crystal, symmetry, method, remark, formation energy [eV per atom], expt.
Co3Rh3Pt2, Pmm2, SOGGA, doubtful: it includes the strain energy of another functional's geometry, 0.01, -
Ag2AlInS2Te2, C2, revTPSS, doubtful: it includes the strain energy of another functional's geometry, -0.34, -
ordered TaGa0.75Al0.25, Pmm2, r2SCAN meta-GGA, -, -0.26, -
Mg2Lu3In, Cmmm, MS0, doubtful: it includes the strain energy of another functional's geometry, -0.23, -
Ta4CO2N, P4/mmm, DFT (PBEsol), -, -1.10, -
TaPtGe, Pnma, r2SCAN meta-GGA, -, -0.44, -
wurtzite mercuric sulfide, P63mc, r2SCAN meta-GGA, -, -0.19, HgS (phase not stated): formation enthalpy -58.2 kJ/mol (298 K)
AuAsO4, C2/c, DFT-LDA, doubtful: it includes the strain energy of another functional's geometry, -0.86, -
FeNiGa2, P4/mmm, DFT (PBEsol), -, -0.29, -
NiSeS, P213, r2SCAN meta-GGA, -, -0.28, -
Ba4Hf3TiO11, P4mm, DFT (PBEsol), -, -3.22, -
Mn2Al2Si, P-3m1, DFT-LDA, doubtful: it includes the strain energy of another functional's geometry, -0.19, -